When Li8Se3SO16 [P1] is calculated with r2SCAN, the mixing energy relative to Li2SO4 and Li2SeO4 in the P21/c structure is 1.739 meV/atom.